Within transition-state theory on ωB97M-V//r2SCAN+rVV10, the reaction O-H* + Hf(NMe2)4 → O-Hf(NMe2)3* + HNMe2 (Hf(NMe2)4 = tetrakis(dimethylamido)hafnium) at a full inhibitor layer of butyl(dimethylamino)dimethylsilane (bound by SiMe2(nBu)(NMe2) + H* → SiC6H15* + C2H7N; 2.5 per nm²) on non-crystalline HfO2 with 6.7 surface OH groups per square nanometer (1.19 nm² cell, gas at 10 Pa) (remark: not checked against measurements; a surface atom is drawn up, over an unknown barrier; an unconfirmed saddle; one patch of a glass that a learned potential made; the separated products may be too high; with estimated vibrations) is found to have a log10 of the net rate per site in s⁻¹, ignoring competing reactions (150 °C) of -27.8, a log10 of the net rate per site in s⁻¹, ignoring competing reactions (250 °C) of -23.5 and a log10 of the net rate per site in s⁻¹, ignoring competing reactions (350 °C) of -20.6.

Within transition-state theory on rev-vdW-DF2//r2SCAN+rVV10, the reaction [C4H9S]* + WOCl4 → Cl* + [C4H9S]WOCl3 at a full inhibitor layer of butanethiol (bound by BuSH → C4H9S* + ½ H2; 5.6 per nm²) on pristine TiN(100) (1.78 nm² cell, gas at 10 Pa) (remark: not checked against measurements; from a constrained structure, not a true saddle; other bonds change too; the adsorbed precursor is ionized, so this holds only at about one per cell; the reference layer relaxed to a lower form; the top may be a constrained point on the way into the layer; with estimated vibrations) is found to have a log10 of the net rate per site in s⁻¹, ignoring competing reactions (250 °C) of -16.6, a log10 of the net rate per site in s⁻¹, ignoring competing reactions (400 °C) of -13.3 and a log10 of the net rate per site in s⁻¹, ignoring competing reactions (550 °C) of -11.2.

The reaction [C4H9S]* + Ru(tmm)(CO)3 → [C4H9S]Ru(tmm)(CO)2* + CO (Ru(tmm)(CO)3 = tricarbonyl(trimethylenemethane)ruthenium) at a full inhibitor layer of butanethiol (bound by BuSH → C4H9S* + H*; 0.7 per nm²) on SiO2 (amorphous, dried, strained exposed Si, 1.4 free OH/nm²) (1.45 nm² cell, gas at 10 Pa) was studied in transition-state theory on HSE06-D3(BJ)//r2SCAN+rVV10 (remark: not checked against measurements; an unconfirmed saddle; one patch of a glass that a learned potential made; the slab has a lower form; with estimated vibrations), where its log10 of the net rate per site in s⁻¹, ignoring competing reactions (150 °C) equals -14.7, its log10 of the net rate per site in s⁻¹, ignoring competing reactions (250 °C) equals -12.1 and its log10 of the net rate per site in s⁻¹, ignoring competing reactions (350 °C) equals -10.3.

The reaction ZrCp(NMe2)3 → C11H22N3Zr* + H* (by C-H scission; ZrCp(NMe2)3 = (cyclopentadienyl)tris(dimethylamido)zirconium) at a full inhibitor layer of (dimethylamino)trimethylsilane (bound by SiMe3(NMe2) → SiC5H14N* + ½ H2; 2.0 per nm²) on W (110), bare (1.48 nm² cell, gas at 10 Pa) was studied in transition-state theory on optB88-vdW//r2SCAN+rVV10 (remark: not checked against measurements; a product has no bond to the surface, and might desorb; assumes that the H is carried off; with estimated vibrations), where its log10 of the net rate per site in s⁻¹, ignoring competing reactions (150 °C) equals -14.2, its log10 of the net rate per site in s⁻¹, ignoring competing reactions (250 °C) equals -12.9 and its log10 of the net rate per site in s⁻¹, ignoring competing reactions (350 °C) equals -11.9.